r²SCAN predicts that Ca2AuZn3 in Fmmm has a density of states at the Fermi level of 0.46 per eV per atom.

r²SCAN predicts that LuBe13 in Fm-3c has a density of states at the Fermi level of 0.17 per eV per atom.

r²SCAN predicts that CaRh2GeSi in P4/nmm has a density of states at the Fermi level of 0.40 per eV per atom.

r²SCAN gives VPt4 in I4/m a density of states at the Fermi level of 1.11 per eV per atom.

r²SCAN predicts that HfMoFe4 in F-43m has a density of states at the Fermi level of 0.82 per eV per atom.

r²SCAN predicts that PrGa6 in P4/nbm has a density of states at the Fermi level of 0.13 per eV per atom.

r²SCAN gives La2Co2Ga2C in C2/m a density of states at the Fermi level of 0.46 per eV per atom.

r²SCAN gives BaIr3Ge2 in P6/mmm a density of states at the Fermi level of 0.30 per eV per atom.

r²SCAN predicts that Sr3Mg7Zn2 in R-3m has a density of states at the Fermi level of 0.61 per eV per atom.

r²SCAN gives Ca2Ga3Sn in Cm a density of states at the Fermi level of 0.36 per eV per atom.

r²SCAN gives Ti2W in P2_1/m a density of states at the Fermi level of 1.19 per eV per atom.

r²SCAN predicts that VCo2Rh in P4/mmm has a density of states at the Fermi level of 0.58 per eV per atom.

r²SCAN gives Rh3BiH in Pm-3m a density of states at the Fermi level of 0.61 per eV per atom.

r²SCAN gives V5Fe6Zn in Immm a density of states at the Fermi level of 0.88 per eV per atom.

r²SCAN gives Ca3PdAu2Sn3 in P-62m a density of states at the Fermi level of 0.60 per eV per atom.

r²SCAN predicts that LiLa2Al3 in R-3m has a density of states at the Fermi level of 0.50 per eV per atom.